Simulation summary

Compound  System  Theory  Remark  Result
complex of one oxygen vacancy and 2 hydrogen atoms near the m-HfO₂(001)/a-SiO₂ interface  distance to interface 1 = 0.2 Å, in m-HfO₂  HISS  one site in one model; the defect moves or rebonds away from this site; the passivant doesn't stay bonded at the defect; not checked against measurements  binding energy (positive if bound) relative to 2 free H atoms (Fermi level at the VBM of monoclinic HfO2) 11.22 eV; binding energy (positive if bound) relative to 2 free H atoms (Fermi level at mid-gap of monoclinic HfO2) 4.71 eV
oxygen vacancy with 2 incorporated hydrogen atoms near the interface of amorphous ZrO₂ on amorphous Al₂O₃  z = 0.1 Å into amorphous Al₂O₃, with z = 0 at interface 1  hybrid DFT (HSE06)  one site in one model; includes a wider rearrangement of the stack; a lower structure may be missing; not checked against measurements  binding energy (positive if bound) relative to 2 free H atoms (charge +2 before and after) 4.44 eV